Relaxed structures from a DFT study of interstitial O near the interface of amorphous HfO2 on amorphous SiO2

They can include metastable forms and reference structures, such as a clean host or a free molecule. Learned potentials proposed many of the starting structures, and made any amorphous part.

A periodic cell (Hf80O301Si70), relaxed in HSE06:
451
Lattice="11 11 0 -11 11 0 0 0 24.3671" pbc="T T T"
O -4.014 14.686 0.052
O 7.03 14.684 0.079
Hf -2.961 18.359 0.131
Hf -2.987 7.359 0.173
Hf -7.727 10.759 0.228
Hf 3.345 10.777 0.226
Si -3.046 13.38 0.177
Si 8 13.383 0.19
O 0.763 19.684 0.468
O 1.18 3.273 0.56
O 0.84 8.78 0.64
O 1.193 14.272 0.555
Hf -6.688 7.607 0.883
Hf 4.341 7.604 0.904
O -4.01 12.264 0.919
O 7.05 12.266 0.943
O -1.69 2.815 1.083
O -1.731 13.82 1.063
Hf -0.422 15.626 1.125
Hf -0.41 4.636 1.159
O -4.782 8.021 1.221
O 6.256 8.033 1.21
O -9.43 11.255 1.268
O 1.692 11.286 1.296
Hf -0.212 21.299 1.271
O -2.006 8.715 1.419
Hf -0.153 10.477 1.444
O -1.957 19.717 1.387
O -2.285 5.835 1.515
Hf -3.75 10.093 1.483
Hf 7.275 10.096 1.48
O -2.284 16.833 1.476
O -7.598 9.274 1.86
O 3.517 9.316 1.863
O -7.057 11.886 1.869
O 4.024 11.922 1.867
O 9.061 11.143 1.966
O -2.018 11.156 1.976
Hf -8.806 13.101 2.076
Hf 2.27 13.13 2.054
O 0.657 5.889 2.285
O 0.646 16.853 2.279
O 3.438 6.723 2.471
O -6.827 14.382 2.509
O 4.167 14.399 2.53
O 3.451 17.703 2.466
Hf -5.37 12.955 2.691
Hf 5.671 12.973 2.707
O -5.195 10.797 2.918
O 5.865 10.817 2.933
O 0.123 12.332 2.878
O 0.214 20.09 2.942
O 0.208 1.529 2.974
O 0.177 9.157 3.023
O -3.648 14.015 2.96
O 7.4 14.021 2.993
Hf -1.735 1.886 3.099
Hf -1.783 12.888 3.099
O -1.159 4.135 3.233
Hf -3.077 4.973 3.249
Hf 1.618 7.654 3.213
O -1.198 15.119 3.207
Hf -3.112 15.965 3.197
Hf 1.642 18.608 3.224
O 7.561 9.147 3.291
O -3.478 9.159 3.317
O 1.608 3.529 3.414
Hf -1.682 8.306 3.419
O 1.474 14.426 3.395
Hf -1.652 19.278 3.413
Hf -7.302 10.454 3.493
Hf 3.745 10.48 3.494
O -4.996 5.516 3.647
O -5.033 16.501 3.623
Hf 3.984 5.079 3.664
Hf 4.038 16.109 3.686
O -8.46 12.013 3.927
O 2.546 12.027 3.9
Hf 0.412 5.009 4.325
Hf 0.384 15.968 4.311
O -2.658 17.664 4.307
O -2.65 6.69 4.352
O -0.081 7.117 4.395
O 2.761 8.789 4.437
O -2.835 11.606 4.364
O 8.21 11.588 4.354
O -0.075 18.091 4.403
O -8.254 8.753 4.46
O 2.2 6.015 4.599
O -5.648 12.69 4.63
O 5.347 12.703 4.627
O 2.199 16.962 4.575
Hf -4.351 10.128 4.85
Hf 6.694 10.1 4.845
Hf 1.124 1.998 4.994
Hf 1.124 12.963 4.99
O -1 2.332 5.19
O -6.34 10.178 5.208
O 4.704 10.177 5.206
O -0.997 13.324 5.152
O 3.897 3.903 5.329
O -1.715 9.105 5.321
O 3.892 14.894 5.321
O -1.703 20.072 5.306
O 6.16 8.18 5.44
O -3.348 15.425 5.419
O -3.331 4.447 5.451
O -4.855 8.193 5.461
O 4.491 6.303 5.572
O 4.491 17.298 5.566
Hf -4.439 6.249 5.711
O -10.706 11.181 5.694
O 0.291 11.165 5.697
Hf -4.447 17.231 5.668
O 1.283 3.894 5.821
O 1.282 14.869 5.804
O -0.803 5.311 6.02
O -0.814 16.285 6.008
Hf -6.878 8.376 6.132
Hf 4.129 8.377 6.121
Hf -1.796 11.333 6.07
Hf 9.21 11.369 6.085
Hf -1.158 7.31 6.213
Hf -1.154 18.288 6.218
Hf -6.541 13.211 6.342
Hf 4.454 13.209 6.344
Hf -1.889 3.633 6.582
Hf 2.77 5.165 6.59
O 2.433 12.645 6.611
O -8.56 12.659 6.621
Hf -1.915 14.617 6.56
Hf 2.756 16.151 6.577
O -3.698 10.66 6.691
O 7.317 10.667 6.685
O -2.941 17.773 7.048
O -2.928 6.803 7.073
O 0.475 8.042 7.126
O -2.61 12.832 7.144
O 0.47 19.046 7.123
Hf 0.83 10.081 7.246
O 8.381 12.853 7.16
Hf 0.829 21.088 7.236
O 2.781 9.71 7.34
O -8.223 9.707 7.351
O 3.166 18.015 7.444
O 3.18 7.021 7.462
O -6.106 11.567 7.531
O 4.899 11.565 7.528
O -5.071 13.887 7.595
O 5.923 13.89 7.588
O -1.188 10.328 7.767
O 9.816 10.332 7.764
O 3.441 3.699 7.943
O -5.917 8.747 7.892
O 5.089 8.748 7.88
O 3.435 14.686 7.931
O 0.032 3.061 8.022
O 1.273 5.519 8.033
O 0.031 14.049 8.012
O 1.264 16.513 8.012
O -5.142 5.776 8.066
O -5.157 16.766 8.089
Hf -4.223 11.984 8.224
Hf 6.775 11.986 8.228
Hf 1.851 2.253 8.508
O -2.17 4.263 8.488
Hf 1.844 13.247 8.504
O -2.176 15.255 8.471
O -10.094 11.468 8.695
O 0.901 11.466 8.699
Hf 1.689 7.418 8.793
Hf 1.685 18.417 8.779
Hf -6.966 10.34 8.94
Hf 4.038 10.331 8.935
Hf -3.195 17.033 8.946
Hf -3.188 6.037 8.956
Hf -0.148 4.643 9.248
Hf -5.868 15.011 9.244
Hf 5.134 15.011 9.232
Hf -0.156 15.632 9.229
O -1.187 17.504 9.226
O -1.19 6.501 9.267
Hf -6.084 7.37 9.331
Hf 4.914 7.366 9.322
O -7.65 12.279 9.51
O 3.343 12.258 9.5
O 0.441 8.949 9.572
O -4.895 10.448 9.576
O 6.104 10.444 9.584
O -2.555 12.128 9.636
O 8.443 12.12 9.644
O 0.438 19.945 9.576
O -7.8 8.481 9.661
O 3.203 8.49 9.658
Hf -0.896 10.822 9.734
Hf 10.108 10.814 9.736
O -4.057 7.598 9.807
O 6.94 7.603 9.791
O 3.831 5.786 9.949
O 3.834 16.774 9.916
O 5.986 13.204 10.037
O -5.013 13.208 10.052
O -4.105 4.622 10.183
O -4.097 15.622 10.185
O 1.414 3.557 10.285
O 1.406 14.542 10.278
O 1.1 6.286 10.504
O 1.093 17.267 10.475
O -1.924 9.28 10.641
O 9.075 9.275 10.649
Hf -2.999 13.909 10.577
Hf 7.995 13.905 10.579
O -1.145 3.706 10.895
Hf -0.573 7.691 10.888
O -1.137 14.71 10.89
Hf -0.582 18.674 10.869
Hf 7.06 9.343 10.982
Hf -3.935 9.355 10.975
O -6.985 14.637 11.019
O 4.009 14.63 10.998
O -0.16 0.928 11.138
O -0.166 11.931 11.145
O -5.863 8.338 11.288
O 5.131 8.327 11.294
O -7.083 10.586 11.26
O 3.912 10.571 11.28
Hf -6.776 12.666 11.393
Hf 4.21 12.655 11.376
Hf 2.627 16.068 11.438
Hf 2.635 5.073 11.475
O -2.041 17.63 11.829
Hf 0.297 2.635 11.892
O -2.009 6.659 11.898
Hf 0.296 13.631 11.906
O -3.661 10.885 12.145
Si -6.808 9.307 12.203
Si 4.193 9.293 12.223
O 7.334 10.86 12.172
O -8.61 12.894 12.336
O 2.392 12.883 12.33
O -3.109 13.417 12.436
O 7.862 13.406 12.433
O 0.368 7.942 12.567
O 0.357 18.837 12.562
O -5.535 12.574 12.913
O 5.438 12.55 12.894
O 1.061 4.375 12.97
O -3.724 8.225 12.974
O 7.262 8.161 12.972
O -8.081 8.71 12.995
Si -3.975 12.178 13.043
Si 6.997 12.168 13.042
O 1.111 15.351 12.989
O 3.532 16.914 12.986
O 3.544 5.846 13.067
O 2.939 8.697 13.054
Si -2.586 7.078 13.319
Si -2.609 17.992 13.27
O -5.785 9.74 13.419
O 5.222 9.695 13.444
O 0.342 1.945 13.773
Si -9.14 12.445 13.833
Si 1.896 12.455 13.845
O 0.366 12.918 13.786
O -9.032 10.874 13.985
Si 0.069 7.657 14.113
Si -4.814 8.683 14.147
O 2.075 10.896 14.05
O -3.289 16.759 14.051
Si 0.066 18.58 14.114
O -3.259 5.887 14.166
Si 6.187 8.622 14.157
O -1.252 15.196 14.226
O -1.309 4.212 14.268
O -1.532 7.825 14.299
Si -8.721 9.362 14.35
O -1.545 18.688 14.279
Si 0.285 4.615 14.42
Si 4.364 5.994 14.447
O -5.612 7.323 14.414
Si 2.319 9.369 14.409
Si 0.333 15.577 14.442
Si 4.362 17.054 14.354
O 5.394 7.265 14.467
O 0.471 6.198 14.636
O -3.518 11.869 14.56
O 7.419 11.899 14.576
O 5.134 15.642 14.581
O -5.901 15.57 14.712
O 0.518 17.155 14.692
O 0.945 8.721 14.934
O -8.189 13.176 14.889
O 2.832 13.24 14.882
O 0.927 19.687 14.899
Si -2.558 15.703 15.048
Si -2.546 4.81 15.148
O 7.083 9.344 15.289
O -3.925 9.372 15.308
O -7.646 9.295 15.547
O -3.643 14.573 15.488
O -3.714 3.846 15.748
O 3.337 9.27 15.659
Si -3.286 10.832 15.749
Si 7.628 10.833 15.744
O 3.511 17.286 15.731
O 0.742 3.939 15.812
O 3.49 6.246 15.803
O 0.716 14.88 15.849
Si -5.207 14.73 15.902
Si 5.672 14.956 15.948
O 5.003 13.513 16.248
O -1.736 10.888 16.253
O 9.159 10.925 16.277
O -6.052 13.401 16.278
O -1.827 5.514 16.411
Si -7.617 12.996 16.384
Si 3.458 13.074 16.358
O -2.03 16.46 16.372
O 0.253 1.489 16.802
O -7.949 11.51 16.893
O 3.242 11.579 16.867
O 0.364 12.415 16.886
Si -7.647 9.947 17.02
O 6.73 11.23 17.016
Si 0.884 2.975 17.096
Si 3.336 10.011 17.091
O -4.099 11.28 17.062
Si 0.933 13.939 17.142
O 5.138 15.861 17.199
Si 4.242 17.221 17.183
Si 4.055 6.294 17.32
O -5.126 15.622 17.294
O 2.475 2.901 17.37
Si 9.984 11.7 17.441
O 2.54 13.947 17.371
O 5.354 7.236 17.452
O -5.665 7.381 17.454
Si -0.955 11.646 17.465
O -6.204 9.876 17.645
O 4.529 4.774 17.809
O 4.715 9.741 17.816
Si -2.031 5.775 17.982
O -8.607 9.082 17.982
Si -2.082 16.716 17.96
O 2.253 9.379 18.106
O -3.339 6.625 18.211
Si 6.128 10.341 18.199
Si -4.828 10.409 18.186
O -1.822 12.811 18.21
O 9.132 12.844 18.242
O 2.915 6.807 18.322
O 3.125 17.479 18.322
O -0.762 17.507 18.444
O -3.31 17.597 18.405
O 0.154 3.493 18.454
O 6.994 9.025 18.544
O 0.198 14.442 18.501
O -0.772 6.597 18.553
Si 6.431 7.506 18.628
Si -4.545 7.554 18.607
O -4.008 9.078 18.603
O -0.629 10.587 18.649
O 10.403 10.624 18.575
O -2.258 15.319 18.73
O -2.272 4.388 18.762
Si 2.617 18.862 19.03
Si -1.316 3.138 19.059
Si 2.482 8.143 19.137
Si -1.294 14.092 19.058
O -5.065 11.322 19.474
O 5.982 11.277 19.483
O 1.232 18.553 19.724
Si -0.318 18.204 19.828
Si -0.389 7.314 19.94
O 1.11 7.847 19.863
O -5.083 7.109 20.07
O 5.798 7.172 20.078
Si -1.164 10.231 20.142
Si 9.914 10.201 20.061
O -1.096 19.593 20.147
O -7.344 8.357 20.186
O 3.569 8.503 20.294
O -1.286 8.625 20.264
O 8.435 10.755 20.388
O -2.619 10.855 20.424
O -1.334 2.904 20.674
Si 7.038 11.503 20.662
Si -4.043 11.553 20.683
O -1.367 13.852 20.67
O -3.869 13.136 20.834
O 7.221 13.086 20.803
O -0.527 6.225 21.134
Si -6.271 7.536 21.082
Si 4.647 7.61 21.119
O -0.551 17.166 21.059
O -0.078 21.888 21.132
O -0.145 10.869 21.232
Si -2.644 2.867 21.635
Si -2.677 13.867 21.631
O 3.861 6.322 21.703
O 3.944 17.257 21.68
O -3.214 4.327 22.007
O 6.361 10.942 22.001
O -4.718 10.95 22.007
O -3.196 15.345 22.011
O -5.603 8.471 22.245
O 5.386 8.496 22.28
O 1.017 18.506 22.548
O 0.985 1.871 22.58
Si -10.572 11.332 22.59
O 0.997 12.866 22.588
O -5.82 15.271 22.621
Si -0.354 17.58 22.617
Si -0.355 6.609 22.7
O 1.01 7.533 22.705
Si 0.418 11.335 22.665
O 5.19 15.213 22.681
O 2.58 4.117 22.783
O 2.584 15.113 22.763
Si 3.848 5.167 22.859
O -9.274 10.284 22.919
Si 3.868 16.137 22.862
Si -4.897 9.721 23.003
Si 6.147 9.73 23.007
O 1.723 10.295 22.98
O -2.487 13.057 23.04
O 8.552 13.07 23.05
Si -4.337 15.643 23.133
O -1.594 18.446 23.115
Si -4.325 4.624 23.157
O -1.602 7.467 23.181
Si 1.95 2.807 23.51
Si 1.964 13.808 23.505
Si 1.585 19.669 23.475
O -4.24 6.149 23.584
Si 1.587 8.71 23.605
O -4.239 17.165 23.574
O -0.248 5.348 23.711
O -0.232 16.35 23.676
O -7.836 8.612 23.827
O -3.531 9.345 23.791
O 7.514 9.341 23.781
O 10.427 11.012 23.783
O 3.189 8.639 23.871
O -0.533 11.07 23.909
O -7.937 12.793 24.112
O 3.099 12.823 24.114
O 3.92 5.934 24.27
O -5.784 10.255 24.266
O 5.296 10.305 24.275
O 3.907 16.928 24.26

A periodic cell (Hf80O301Si70, charge -1, net moment 1 μB), relaxed in HSE06:
451
Lattice="11 11 0 -11 11 0 0 0 24.3671" pbc="T T T"
O -4.015 14.675 0.048
O 7.018 14.679 0.079
Hf -2.955 18.357 0.118
Hf -2.991 7.348 0.173
Hf -7.727 10.757 0.221
Hf 3.342 10.772 0.228
Si -3.045 13.373 0.18
Si 7.982 13.373 0.186
O 0.754 19.697 0.467
O 1.177 3.264 0.555
O 0.836 8.772 0.639
O 1.188 14.268 0.559
Hf -6.693 7.61 0.882
Hf 4.343 7.598 0.895
O -4.01 12.26 0.928
O 7.032 12.262 0.948
O -1.701 2.806 1.07
O -1.732 13.818 1.069
Hf -0.427 15.63 1.12
Hf -0.417 4.628 1.153
O -4.785 8.011 1.223
O 6.258 8.021 1.205
O -9.423 11.253 1.264
O 1.689 11.279 1.297
Hf -0.215 21.314 1.279
O -2.007 8.707 1.42
Hf -0.156 10.471 1.439
O -1.963 19.717 1.384
O -2.291 5.827 1.516
Hf -3.75 10.088 1.485
Hf 7.264 10.087 1.476
O -2.281 16.834 1.478
O -7.598 9.275 1.861
O 3.512 9.31 1.864
O -7.055 11.886 1.867
O 4.017 11.92 1.87
O 9.045 11.141 1.963
O -2.017 11.151 1.977
Hf -8.81 13.095 2.072
Hf 2.259 13.123 2.058
O 0.653 5.88 2.279
O 0.647 16.853 2.275
O 3.438 6.72 2.463
O -6.828 14.385 2.512
O 4.166 14.4 2.534
O 3.451 17.704 2.466
Hf -5.37 12.956 2.69
Hf 5.665 12.971 2.71
O -5.194 10.795 2.92
O 5.857 10.813 2.936
O 0.124 12.334 2.872
O 0.212 20.094 2.942
O 0.195 1.503 2.96
O 0.179 9.157 3.022
O -3.648 14.017 2.965
O 7.395 14.021 2.995
Hf -1.743 1.882 3.095
Hf -1.781 12.888 3.1
O -1.162 4.126 3.227
Hf 1.621 7.652 3.206
O -1.197 15.119 3.209
Hf -3.11 15.97 3.203
Hf 1.642 18.613 3.224
Hf -3.077 4.971 3.26
O 7.553 9.144 3.29
O -3.478 9.157 3.319
O 1.587 3.51 3.411
Hf -1.68 8.307 3.42
O 1.475 14.424 3.401
Hf -1.657 19.281 3.409
Hf -7.299 10.454 3.493
Hf 3.74 10.476 3.495
O -5.029 16.508 3.627
Hf 3.993 5.085 3.665
O -4.994 5.515 3.657
Hf 4.039 16.111 3.689
O -8.465 12.008 3.923
O 2.541 12.023 3.905
Hf 0.41 5.005 4.317
Hf 0.386 15.971 4.308
O -2.654 17.668 4.309
O -2.644 6.692 4.355
O -0.077 7.117 4.388
O 2.76 8.784 4.435
O -2.832 11.606 4.365
O 8.206 11.589 4.354
O -0.074 18.095 4.397
O -8.251 8.755 4.46
O 2.201 6.009 4.588
O -5.653 12.691 4.628
O 5.344 12.706 4.631
O 2.199 16.966 4.573
Hf 6.691 10.1 4.848
Hf -4.348 10.127 4.854
Hf 1.122 1.993 4.995
Hf 1.126 12.966 5
O -0.999 2.33 5.188
O -6.337 10.179 5.21
O 4.7 10.179 5.207
O -0.994 13.322 5.152
O 3.894 3.905 5.324
O -1.711 9.109 5.322
O 3.888 14.898 5.322
O -1.708 20.078 5.301
O 6.157 8.181 5.445
O -3.347 15.431 5.421
O -3.321 4.451 5.459
O -4.851 8.191 5.467
O 4.488 6.305 5.573
O 4.492 17.3 5.571
Hf -4.438 6.247 5.727
O -10.708 11.179 5.698
O 0.294 11.167 5.712
Hf -4.45 17.233 5.684
O 1.282 3.894 5.816
O 1.28 14.876 5.806
O -0.798 5.314 6.014
O -0.814 16.292 6.002
Hf -6.876 8.379 6.137
Hf 4.125 8.381 6.126
Hf -1.794 11.335 6.076
Hf 9.206 11.369 6.086
Hf -1.153 7.31 6.209
Hf -1.152 18.295 6.212
Hf -6.543 13.215 6.342
Hf 4.452 13.216 6.348
Hf -1.873 3.634 6.595
Hf 2.764 5.168 6.586
O -8.562 12.662 6.618
O 2.431 12.658 6.62
Hf -1.91 14.622 6.56
Hf 2.754 16.158 6.579
O -3.697 10.664 6.692
O 7.311 10.675 6.686
O -2.935 17.789 7.048
O -2.917 6.81 7.078
O 0.47 8.043 7.134
O -2.611 12.839 7.143
O 0.47 19.053 7.117
O 8.38 12.858 7.159
Hf 0.825 21.093 7.248
O 2.779 9.723 7.34
Hf 0.826 10.081 7.265
O 3.163 7.029 7.449
O -8.226 9.712 7.36
O 3.161 18.023 7.44
O -6.104 11.573 7.532
O 4.897 11.574 7.531
O -5.072 13.896 7.587
O 5.919 13.902 7.587
O -1.191 10.342 7.782
O 9.809 10.336 7.764
O 3.442 3.703 7.935
O -5.916 8.751 7.894
O 5.084 8.756 7.883
O 3.432 14.699 7.936
O 0.025 3.073 8.015
O 1.273 5.517 8.038
O 0.025 14.059 8.01
O 1.261 16.526 8.008
O -5.133 5.789 8.064
O -5.149 16.784 8.073
Hf -4.221 11.994 8.227
Hf 6.77 11.999 8.235
Hf 1.85 2.263 8.511
O -2.168 4.273 8.495
Hf 1.838 13.261 8.514
O -2.176 15.276 8.457
O -10.108 11.488 8.694
O 0.904 11.475 8.711
Hf 1.689 7.415 8.801
Hf 1.688 18.431 8.779
Hf -6.959 10.348 8.947
Hf 4.038 10.341 8.942
Hf -3.19 17.052 8.948
Hf -3.179 6.051 8.964
Hf -5.868 15.023 9.239
Hf 5.132 15.02 9.238
Hf -0.161 15.65 9.223
O -1.185 17.52 9.228
Hf -0.146 4.645 9.263
O -1.182 6.506 9.288
Hf -6.074 7.381 9.342
Hf 4.92 7.378 9.331
O -7.656 12.28 9.508
O 3.344 12.278 9.501
O 0.449 8.954 9.577
O -4.887 10.455 9.575
O 6.098 10.462 9.589
O -2.554 12.14 9.637
O 8.445 12.14 9.646
O 0.443 19.959 9.564
O -7.793 8.487 9.664
O 3.203 8.493 9.654
Hf 10.1 10.83 9.738
O -4.045 7.614 9.81
O 6.948 7.624 9.789
Hf -0.894 10.844 9.75
O 3.837 5.793 9.941
O 3.841 16.786 9.921
O -5.011 13.219 10.04
O 5.987 13.223 10.034
O -4.107 4.641 10.188
O -4.1 15.638 10.176
O 1.414 3.548 10.28
O 1.394 14.562 10.281
O 1.109 6.288 10.515
O 1.097 17.284 10.47
O 9.079 9.288 10.645
Hf -3.01 13.92 10.583
Hf 7.99 13.922 10.588
O -1.907 9.296 10.663
O -1.138 3.698 10.901
Hf -0.556 7.701 10.909
O -1.156 14.746 10.879
Hf -0.576 18.688 10.878
Hf -3.923 9.373 10.99
Hf 7.068 9.364 10.997
O -6.979 14.643 11.005
O 3.996 14.642 11.001
O -0.17 11.979 11.141
O -0.152 0.915 11.152
O -5.85 8.349 11.291
O 5.132 8.345 11.278
O -7.072 10.593 11.257
O 3.883 10.581 11.266
Hf -6.776 12.675 11.401
Hf 4.173 12.668 11.392
Hf 2.616 16.086 11.446
Hf 2.653 5.077 11.496
O -2.024 17.654 11.841
Hf 0.312 2.625 11.9
O -1.999 6.672 11.907
Hf 0.265 13.685 11.921
O -3.663 10.908 12.144
Si -6.795 9.318 12.207
Si 4.196 9.308 12.211
O 7.37 10.906 12.154
O -8.595 12.913 12.351
O 2.37 12.911 12.358
O -3.102 13.425 12.433
O 7.845 13.448 12.446
O 0.381 7.931 12.596
O 0.381 18.849 12.559
O 7.289 8.212 12.943
O -5.534 12.578 12.902
O 5.432 12.562 12.878
O 1.062 4.362 12.976
O -3.712 8.235 12.986
O -8.068 8.721 12.992
Si 6.993 12.193 13.041
O 1.078 15.395 12.989
O 3.529 16.934 12.983
O 3.57 5.837 13.056
O 2.969 8.692 13.059
Si -3.973 12.2 13.062
Si -2.578 7.084 13.331
Si -2.597 18.028 13.284
O -5.771 9.748 13.421
O 5.255 9.758 13.383
O 0.357 1.94 13.78
O 1.792 10.81 13.837
Si 1.814 12.395 13.829
O 0.325 12.976 13.795
Si -9.112 12.469 13.863
O -8.976 10.896 13.989
Si 0.076 7.62 14.14
Si 6.197 8.671 14.117
O -3.288 16.833 14.081
Si 0.07 18.612 14.115
O -3.247 5.879 14.16
Si -4.804 8.694 14.16
O -1.305 15.226 14.22
O -1.318 4.169 14.273
O -1.524 7.825 14.315
O -1.534 18.768 14.265
Si 0.279 4.569 14.433
O -5.602 7.329 14.415
O 5.381 7.346 14.392
Si -8.697 9.378 14.352
Si 2.265 9.384 14.364
Si 0.268 15.606 14.444
Si 4.361 17.069 14.352
Si 4.36 6.063 14.465
O 0.435 6.152 14.646
O -3.498 11.858 14.559
O 7.395 11.925 14.581
O 5.119 15.648 14.567
O 0.487 17.181 14.701
O 2.816 12.96 14.936
O -8.194 13.219 14.923
O -5.858 15.729 14.868
O 0.941 19.717 14.891
O 0.988 8.634 14.983
Si -2.55 4.788 15.141
Si -2.653 15.683 15.066
O -3.916 9.379 15.321
O 7.082 9.372 15.265
O -3.763 14.596 15.416
O -7.623 9.277 15.545
O 3.304 9.555 15.575
O -3.732 3.837 15.731
O 3.425 6.504 15.73
Si 7.611 10.849 15.742
O 3.51 17.295 15.728
O 0.731 3.91 15.832
Si -3.269 10.845 15.762
O 0.695 14.891 15.833
Si 5.654 14.949 15.93
O 4.995 13.501 16.206
Si -5.33 14.917 16.246
O -1.714 10.905 16.252
O 9.143 10.924 16.267
O -6.04 13.409 16.329
O -1.841 5.487 16.411
Si -7.587 13.023 16.418
Si 3.469 13.025 16.406
O -2.031 16.423 16.387
O 0.227 1.467 16.806
O -7.944 11.505 16.858
O 0.397 12.419 16.868
Si -7.632 9.955 17.01
O 6.718 11.212 17.029
Si 0.874 2.942 17.117
Si 3.339 10.032 17.108
O -4.063 11.273 17.089
Si 0.95 13.954 17.12
Si 4.051 6.205 17.218
O 3.311 11.626 17.16
O 5.124 15.848 17.187
Si 4.234 17.215 17.182
O 4.43 4.667 17.273
O 2.56 14.013 17.306
O 2.442 2.84 17.43
O 5.412 7.082 17.449
Si 9.96 11.686 17.441
O -5.667 7.367 17.461
Si -0.927 11.663 17.461
O -4.372 15.268 17.537
O -6.189 9.876 17.637
O 4.741 9.619 17.72
Si -2.042 5.751 17.981
O -8.592 9.087 17.975
Si -2.06 16.695 17.968
O 2.269 9.298 18.061
O -3.34 6.617 18.211
Si 6.113 10.27 18.174
Si -4.818 10.404 18.192
O -1.769 12.829 18.227
O 9.094 12.823 18.237
O 2.993 6.728 18.327
O 3.119 17.477 18.322
O -0.718 17.521 18.401
O 0.119 3.467 18.462
O -0.775 6.561 18.547
O 6.987 8.97 18.529
O 0.28 14.406 18.529
O -3.224 17.612 18.507
Si 6.446 7.433 18.626
Si -4.546 7.543 18.611
O -4.009 9.065 18.614
O -0.599 10.591 18.639
O 10.374 10.611 18.578
O -2.303 4.369 18.764
O -2.107 15.361 18.853
Si 2.619 18.87 19.024
Si -1.35 3.114 19.055
Si 2.525 8.064 19.095
Si -1.214 14.084 19.1
O 5.933 11.194 19.471
O -5.058 11.302 19.491
O 1.238 18.577 19.732
O 1.149 7.771 19.828
Si -0.312 18.199 19.8
Si -0.36 7.284 19.921
O -5.081 7.092 20.076
O 5.809 7.139 20.089
Si -1.137 10.22 20.124
Si 9.887 10.183 20.062
O -7.334 8.357 20.179
O -1.235 8.612 20.241
O -1.099 19.579 20.152
O 3.582 8.48 20.27
O 8.402 10.725 20.386
O -2.6 10.823 20.413
Si 6.994 11.46 20.639
O -1.377 2.869 20.671
Si -4.017 11.536 20.68
O -1.309 13.797 20.71
O 7.174 13.047 20.781
O -3.83 13.116 20.833
O -0.533 17.163 21.042
O -0.526 6.212 21.13
Si -6.27 7.532 21.08
Si 4.65 7.588 21.105
O 10.886 10.885 21.138
O -0.129 10.857 21.227
Si -2.694 2.828 21.619
Si -2.641 13.843 21.637
O 3.851 6.312 21.704
O 3.938 17.258 21.682
O -3.252 4.293 21.99
O -4.689 10.943 22.014
O 6.326 10.922 21.996
O -3.166 15.32 22.016
O -5.603 8.467 22.246
O 5.373 8.472 22.286
O 0.982 1.869 22.572
Si -10.585 11.332 22.585
O 0.997 12.861 22.592
O -5.806 15.266 22.608
Si -0.351 17.573 22.6
O 1.025 18.496 22.557
Si -0.36 6.606 22.692
O 0.999 7.538 22.697
Si 0.42 11.33 22.66
O 5.169 15.208 22.691
O 2.589 4.109 22.786
O 2.571 15.115 22.768
Si 3.859 5.157 22.853
O -9.286 10.283 22.91
Si 3.853 16.14 22.864
Si -4.891 9.715 23.003
Si 6.133 9.71 23.003
O 1.728 10.293 22.985
O 8.506 13.043 23.041
O -2.477 13.036 23.054
Si -4.32 15.629 23.12
O -1.587 18.443 23.105
Si -4.34 4.613 23.154
O -1.612 7.457 23.176
Si 1.949 2.801 23.503
Si 1.959 13.806 23.509
Si 1.576 19.672 23.475
O -4.239 6.139 23.576
Si 1.583 8.706 23.603
O -4.218 17.15 23.564
O -0.25 5.348 23.711
O -0.237 16.346 23.669
O -7.843 8.62 23.829
O -3.531 9.334 23.798
O 7.508 9.333 23.773
O 10.425 11.027 23.793
O 3.183 8.63 23.873
O -0.532 11.059 23.904
O -7.938 12.787 24.104
O 3.096 12.821 24.118
O 3.939 5.921 24.268
O -5.781 10.251 24.264
O 5.292 10.285 24.281
O 3.895 16.934 24.261
